Computed values

Ti(10$\bar{1}$1) surface (space group P6/mmm), 15.9 Å film | r²SCAN | surface energy 2.2 J/m² [expt.: Ti (phase not stated): mean surface energy 1.69 J/m² (solid-vapor, at the melting point)]
LaRh6In5 (space group Cmmm), (010) surface, 13.6 Å film | HSE (remark: doubtful: it includes the strain energy of another functional's geometry) | surface energy 1.4 J/m²
Ti$_{4}$FeZn(110) surface (space group P4/mmm), 4.2 Å film | PBEsol+SOC | surface energy 2.1 J/m²
NiSiP2 (space group P3m1), (11-20) surface, 8.6 Å film | HSE03 (remark: doubtful: it includes the strain energy of another functional's geometry) | surface energy 0.9 J/m²
LaAu$_{2}$Ag$_{2}$(100) surface (space group I4/mmm), 8.0 Å film | DFT-LDA (remark: doubtful: it includes the strain energy of another functional's geometry) | surface energy 1.3 J/m²
TiSiO$_{4}$(10$\bar{1}$0) surface (space group P6$_{3}$mc), 4.8 Å film | rigid-ion Morse (force field) | surface energy 1.3 J/m²
CaPd4P2 (space group P42/mnm), (001) surface, 5.5 Å film | r²SCAN | surface energy 1.3 J/m²
Zr$_{2}$Ti$_{3}$Si$_{4}$(010) surface (space group P2$_{1}$/c), 10.2 Å film | r²SCAN | surface energy 2.5 J/m²
Heusler Rh$_{2}$CuSn(110) surface, 4.3 Å film | PET-OMat-S (machine-learned potential) | surface energy 1.5 J/m²
Hf$_{5}$Ru$_{4}$Co(110) surface (space group P4/mmm), 4.5 Å film | PET-OMat-S (machine-learned potential) | surface energy 2.0 J/m²
TaNb$_{2}$Al$_{9}$(100) surface (space group C2/m), 12.8 Å film | DFT-LDA (remark: doubtful: it includes the strain energy of another functional's geometry) | surface energy 2.6 J/m²
LaBi$_{3}$(100) surface (space group I4/mmm), 9.4 Å film | GGA-PBEsol | surface energy 0.7 J/m²
TlSbO4 (space group Cmmm), (100) surface, 6.9 Å film | PET-MAD-S 1.6 (machine-learned potential) | surface energy 1.7 J/m²
AgAlS$_{2}$(010) surface (space group Pna2$_{1}$), 11.8 Å film | mBEEF (remark: doubtful: it includes the strain energy of another functional's geometry) | surface energy 0.5 J/m²
UBi$_{2}$O$_{6}$(11$\bar{2}$0) surface (space group P$\bar{3}$m1), 3.9 Å film | CHGNet 0.3.0 (machine-learned potential) | surface energy 0.2 J/m²
Cr$_{4}$Al(110) surface (space group I4/m), 18.1 Å film | PET-OMat-S (machine-learned potential) | surface energy 3.3 J/m²
Au$_{3}$Sb$_{2}$(11$\bar{2}$0) surface (space group R$\bar{3}$m), 7.9 Å film | SevenNet-0 (machine-learned potential) | surface energy 0.4 J/m²
Ir$_{3}$Rh(100) surface (space group I4/mmm), 5.7 Å film | r²SCAN | surface energy 3.0 J/m²
CsSnSbBr$_{6}$(11$\bar{2}$0) surface (space group P312), 7.4 Å film | vdW-DF-cx (remark: doubtful: it includes the strain energy of another functional's geometry) | surface energy 0.2 J/m²
GaAlBi$_{2}$(110) surface (space group I$\bar{4}$2d), 6.7 Å film | DFT-LDA (remark: doubtful: it includes the strain energy of another functional's geometry) | surface energy 0.6 J/m²
CaHgI2 (calcium mercury iodide) (space group R-3m), (11-20) slab, 6.6 Å film | r²SCAN | surface energy 0.2 J/m²
Hg$_{3}$Zn$_{2}$Te$_{5}$(11$\bar{2}$0) surface (space group R3m), 6.7 Å film | SevenNet-0+D3(BJ) (machine-learned potential) | surface energy 0.3 J/m²
CsRbTlSb(010) surface (space group Imm2), 12.4 Å film | r²SCAN | surface energy 0.2 J/m²
Ti2WCu4Al (space group P21/m), (010) surface, 8.3 Å film | rev-vdW-DF2 (remark: doubtful: it includes the strain energy of another functional's geometry) | surface energy 2.1 J/m²